Si (silicon), Al-vacancy complex (V_Si–Al_Si), charge -1, spin 1, about D3d symmetry, nucleus: Si with 4 Si at 2.36 to 2.39 Å, 4.0 Å from the atom with the most spin, mean of 6 alike by r2SCAN on HSE06 geometries (remark: the ground state is unsure; the isotropic part lacks core polarization) → Si-29 contact hyperfine constant -4.22 MHz, anisotropic ²⁹Si hyperfine constant b (A∥ = a + 2b) -0.91 MHz
4H-silicon carbide, Ti in an interstitial position (Ti_i), 4H polytype, charge 0, spin 1, about Cs symmetry, nucleus: Si with 4 C at 1.87 to 1.98 Å and 1 Ti at 2.40 Å, 2.4 Å from the atom with the most spin by r2SCAN on HSE06 geometries (remark: the ground state is unsure; the isotropic part lacks core polarization) → Si-29 contact hyperfine constant 14.6 MHz, anisotropic ²⁹Si hyperfine constant b (A∥ = a + 2b) -1.13 MHz
alpha-quartz silica (P3221, #154), Pt dopant on a Si site (Pt_Si), charge +1, spin 1/2, about C2 symmetry, nucleus: Si with 4 O at 1.59 to 1.68 Å, 3.13 Å from the atom with the most spin, mean of 2 alike by HSE06 (remark: the ground state is unsure; the isotropic part lacks core polarization) → Si-29 contact hyperfine constant 2.10 MHz, anisotropic ²⁹Si hyperfine constant b (A∥ = a + 2b) -0.25 MHz
beta-silicon nitride, O dopant on a N site paired with a Mg dopant on a Si site (O_N–Mg_Si), charge +1, spin 1, on the N site with 3 Si at a mean 1.74 Å, about C1 symmetry, nucleus: Si with 4 N at 1.71 to 1.74 Å, 4.12 Å from the atom with the most spin by r2SCAN on HSE06 geometries (remark: the isotropic part lacks core polarization) → Si-29 contact hyperfine constant 10.1 MHz, anisotropic ²⁹Si hyperfine constant b (A∥ = a + 2b) 0.18 MHz